hexagonal Ir10CuPd in P-6m2 / PBEsol (remark: doubtful) / electronic DOS in a window of about ±0.4 eV centered on the Fermi energy 1.169 states/eV per atom
monoclinic K2CAs2 in C2/m / optB88-vdW / computed smallest valence-to-conduction band gap at the same k-point 1.468 eV
monoclinic VPtSe3Te in Cm / r2SCAN+D3(BJ) / cell volume per atom 22.2 Å3/atom
tetragonal HfTiNi2Cu2In2 in I-4 / PBEsol / formation energy per atom -0.18 eV/atom
C6H6IAs in P21/m / r2SCAN+D3(BJ) (remark: doubtful) / hole conductivity effective mass (directional harmonic mean) 2.989 m_e
orthorhombic K2PtI3Br in Amm2 / BLYP (remark: doubtful: it includes the strain energy of another functional's geometry) / formation energy per atom -1.05 eV/atom
monoclinic Cs2H2Te in C2/c, -1% biaxial strain in the (010) plane / PBEsol / energy relative to the unstrained structure 0.320 meV per atom / average of the two in-plane principal stresses (tension taken as positive) -0.132 GPa
Ru3Ga2B2 in Cmmm / TM / electronic DOS in a window of about ±0.2 eV centered on the Fermi energy 0.463 states/eV per atom
2H-niobium diselenide, +1.5% uniaxial strain along [1-100] / rVV10 / electronic DOS in a window of about ±0.2 eV centered on the Fermi energy 1.021 states/eV per atom / energy relative to the unstrained structure 1.652 meV per atom / uniaxial stress σ (positive in tension) 1.654 GPa
hexagonal neptunium triiodide in P6_3/m / PET-OMat-S+D3(BJ) (machine-learned potential) (remark: not the ground state) / bulk modulus K 28 GPa
orthorhombic VCoGe in Pnma / vdW-DF3-opt1 / cell volume per atom 12.5 Å3/atom
C6H6Br2N2O in P-1 / DD-RSH-CAM / computed VBM–CBM gap 5.39 eV